CuGaAlO4 [P4_122, tetragonal], (110) surface; r2SCAN+U; ionization potential: 6.02 eV